compound & space group & functional & number of electrons in occupied 6d states per Np atom & number of electrons in occupied 5f states per Np atom & band center ε_5f − E$_F$ of occupied Np states [eV] & number of electrons in occupied 3d states per Zn atom & band center ε_3d − E$_F$ of occupied Zn states [eV] & number of electrons in occupied 3p states per P atom \\
\hline
NpZn3P3 & P63/mmc & DFT (r2SCAN) & 2.4 & 4.2 & -1.28 & 10 & -7.86 & 4.3 \\